WB4 (tungsten tetraboride) in P63/mmc by SCAN → formation energy from the elements -0.2 eV/atom
AgAuIn2Te4 in Fmm2 by mBEEF → formation energy from the elements -0.4 eV/atom
ZrTiNi6 in Cmmm by DFT-LDA → formation energy from the elements -0.4 eV/atom
Sr2SeH2 in I4/mmm by GGA-PBEsol → formation energy from the elements -1.2 eV/atom